First-principles data

| compound | system | theory | remark | intensity-weighted mean harmonic frequency [cm^-1] |
|---|---|---|---|---|
| amorphous SiO2 with 4.1 OH per nm² | band of the bend of CH bonded to two C and Ru (the 3rd highest in wavenumber of 3 such; 5 modes per cell) at the reacting site before the step O-H* + O-Ru(EtCp)* → (O)2Ru* + EtCpH (earlier: Ru(EtCp)(dmpd) binds at O-H and loses dmpd as Hdmpd; dmpd = 2,4-dimethylpentadienyl), 1.5 nm² cell | GGA-PBEsol | such values missed their lab check in r2SCAN+rVV10; one small patch, and a learned potential made the glass | 832 |